Simulation summary

With r2SCAN with independent particles and HSE06's gap, where absorption reaches 1 per μm, we obtain for BaNd2S4 (space group Pnma) (remark: 0.63 eV above the gap) an absorption onset (α = 1 μm⁻¹) of 3.10 eV.
Calculations on Bi2WO6 (space group Aea2) with r2SCAN with independent particles and HSE06's gap, where absorption reaches 1 per μm (remark: 0.44 eV above the gap) yield an absorption onset (α = 1 μm⁻¹) of 3.99 eV.
Calculations on KZrSnF7 (space group Pmna) (gap: G0W0, wavelength: 589, thickness: 500) with r2SCAN with independent particles and G0W0's gap, where absorption reaches 1 per μm (remark: by direct transitions alone, 0.23 eV above the indirect gap) yield an absorption onset (α = 1 μm⁻¹) of 7.58 eV.
Calculations on ZnBeTe2 (space group P-4m2) with r2SCAN+rVV10 with independent particles and HSE06's gap, where absorption reaches 1 per μm (remark: by direct transitions alone, 0.54 eV above the indirect gap) yield an absorption onset (α = 1 μm⁻¹) of 3.07 eV.
Calculations on Ag2BeSiTe4 (space group I-4) (gap: HSE06, wavelength: 589, thickness: 500) with r2SCAN with independent particles and HSE06's gap, where absorption reaches 1 per μm (remark: by direct transitions alone, 0.39 eV above the indirect gap) yield an absorption onset (α = 1 μm⁻¹) of 2.16 eV.
With r2SCAN with independent particles and HSE06's gap, where absorption reaches 1 per μm, we obtain for KS2Sb (space group C2/c) (remark: by direct transitions alone, 0.21 eV above the indirect gap) an absorption onset (α = 1 μm⁻¹) of 2.29 eV.
Calculations on AgMgGaSe3 (space group Cm) with r2SCAN+rVV10 with independent particles and HSE06's gap, where absorption reaches 1 per μm (remark: by direct transitions alone, 0.19 eV above the indirect gap) yield an absorption onset (α = 1 μm⁻¹) of 1.48 eV.
With r2SCAN with independent particles and HSE06's gap, where absorption reaches 1 per μm, we obtain for BaTi6O13 (space group P-1) (gap: HSE06, wavelength: 589, thickness: 500) (remark: by direct transitions alone, 0.12 eV above the indirect gap) an absorption onset (α = 1 μm⁻¹) of 4.47 eV.
With r2SCAN+U with independent particles and r2SCAN+U's gap, where absorption reaches 1 per μm, we obtain for AsNiO3 (space group P1) (remark: by direct transitions alone, 0.17 eV above the indirect gap) an absorption onset (α = 1 μm⁻¹) of 3.33 eV.
Calculations on CaSn4Te5 (space group I4/mmm) with r2SCAN+rVV10 with independent particles and HSE06's gap, where absorption reaches 1 per μm yield an absorption onset (α = 1 μm⁻¹) of 0.62 eV.
With r2SCAN with independent particles and HSEsol's gap, where absorption reaches 1 per μm, we obtain for CdSnTe4Tl2 (space group I-42m) (gap: own, wavelength: 589, thickness: 500) (remark: by direct transitions alone, 0.69 eV above the indirect gap) an absorption onset (α = 1 μm⁻¹) of 1.37 eV.
Calculations on Bi3SbTe6 (space group P21/m) with r2SCAN with independent particles and HSE06's gap, where absorption reaches 1 per μm (remark: by direct transitions alone, 0.13 eV above the indirect gap) yield an absorption onset (α = 1 μm⁻¹) of 1.05 eV.
With r2SCAN with independent particles and HSE06's gap, where absorption reaches 1 per μm, we obtain for chalcopyrite AlCuS2 (gap: HSE06, wavelength: 589, thickness: 500) an absorption onset (α = 1 μm⁻¹) of 3.39 eV.
With r2SCAN with independent particles and HSE06's gap, where absorption reaches 1 per μm, we obtain for AlGaSb2 (space group P-4m2) (remark: by direct transitions alone, 0.22 eV above the indirect gap) an absorption onset (α = 1 μm⁻¹) of 1.28 eV.
With r2SCAN+D4 with independent particles and HSE06's gap, where absorption reaches 1 per μm, we obtain for SbScTe3 (space group Pnma) (remark: by direct transitions alone, 0.16 eV above the indirect gap) an absorption onset (α = 1 μm⁻¹) of 1.32 eV.
With r2SCAN with independent particles and G0W0's gap, where absorption reaches 1 per μm, we obtain for Ag2SnTe2Se (space group Cmc21) (gap: G0W0, wavelength: 248, thickness: 500) an absorption onset (α = 1 μm⁻¹) of 0.47 eV.
Calculations on LuMoO4 (space group C2/c) with r2SCAN with independent particles and HSE06's gap, where absorption reaches 1 per μm (remark: by direct transitions alone, 0.44 eV above the indirect gap) yield an absorption onset (α = 1 μm⁻¹) of 1.95 eV.
With an independent-particle absorption spectrum (r2SCAN, shifted to G0W0's gap), we obtain for LiN3Si2 (space group Cmc21) (remark: by direct transitions alone, 0.44 eV above the indirect gap) an absorption onset (α = 1 μm⁻¹) of 7.88 eV.
Calculations on CrO6TbTe (space group P-31c) (gap: HSE06, wavelength: 193, thickness: 500) with r2SCAN+U with independent particles and HSE06's gap, where absorption reaches 1 per μm (remark: by direct transitions alone, 0.30 eV above the indirect gap) yield an absorption onset (α = 1 μm⁻¹) of 4.78 eV.
Calculations on CuAu-I ordered As2GaIn with r2SCAN+rVV10 with independent particles and HSE06's gap, where absorption reaches 1 per μm yield an absorption onset (α = 1 μm⁻¹) of 0.81 eV.
With r2SCAN with independent particles and HSE06's gap, where absorption reaches 1 per μm, we obtain for B3O6Sm (space group C2/c) (gap: HSE06, wavelength: 589, thickness: 500) (remark: by direct transitions alone, 0.21 eV above the indirect gap) an absorption onset (α = 1 μm⁻¹) of 7.62 eV.
Calculations on CaGeO5Zr (space group P-1) with r2SCAN with independent particles and HSE06's gap, where absorption reaches 1 per μm yield an absorption onset (α = 1 μm⁻¹) of 5.85 eV.
With r2SCAN+rVV10 with independent particles and HSE06's gap, where absorption reaches 1 per μm, we obtain for N2O3Zr3 (space group Cmcm) an absorption onset (α = 1 μm⁻¹) of 4.53 eV.
Calculations on rhombohedral GaLaO3 (space group R-3c) with r2SCAN with independent particles and HSE06's gap, where absorption reaches 1 per μm (remark: by direct transitions alone, 0.19 eV above the indirect gap) yield an absorption onset (α = 1 μm⁻¹) of 5.66 eV.